First-principles data

Formula  System  Method  Remark  Result
HF/a-Al2O3 (coverage 5.4 nm⁻², clean starting surface)  surface area of 1.11 nm² per cell  r2SCAN+rVV10  a rebuilt layer, which a real surface needn't reach; from a provisional projection; one patch of a glass that a learned potential made; the slab may be too thin  ⟨ICOHP⟩ of intact O–Al back bonds, before modification, surface O sites taking up 1 added H -7.00 eV; post-modification mean ICOHP of surviving back bonds to Al at surface O bonded to 1 added H -5.34 eV
H-covered Al(111) at a coverage of 21.8 H atoms/nm², starting from the clean surface  surface area of 0.83 nm² per cell  r2SCAN+rVV10  a rebuilt layer, which a real surface needn't reach; from a provisional projection  ICOHP_avg,before of retained Al–Al back bonds for surface Al that ends up bonded to 1 added H -1.95 eV; back-bond strength as mean ICOHP after modification, intact Al–Al bonds of surface Al bonded to 1 added H -1.90 eV
initially bare RuAl(110), after adsorbing 1.0 N per nm²  1.00 nm² cell  r2SCAN+rVV10  from a provisional projection; r2SCAN+rVV10's magnetism here may be an artefact  ⟨ICOHP⟩ of intact Ru–Al back bonds, before modification, surface Ru sites taking up 1 added N -1.95 eV; post-modification mean ICOHP of surviving back bonds to Al at surface Ru bonded to 1 added N -1.62 eV
NiAl (110) surface, bare before adsorption, with 1.1 × 10¹⁴ S atoms/cm² adsorbed  surface area of 0.92 nm² per cell  r2SCAN+rVV10  from a provisional projection  ⟨ICOHP⟩ of intact Ni–Al back bonds, before modification, surface Ni sites taking up 1 added S -1.56 eV; post-modification mean ICOHP of surviving back bonds to Al at surface Ni bonded to 1 added S -1.38 eV
AlN (10-10) surface, bare before adsorption, with 13.0 × 10¹⁴ H atoms/cm² adsorbed  surface area of 0.93 nm² per cell  r2SCAN+rVV10  from a provisional projection  ⟨ICOHP⟩ of intact N–Al back bonds, before modification, surface N sites taking up 1 added H -6.81 eV; post-modification mean ICOHP of surviving back bonds to Al at surface N bonded to 1 added H -5.46 eV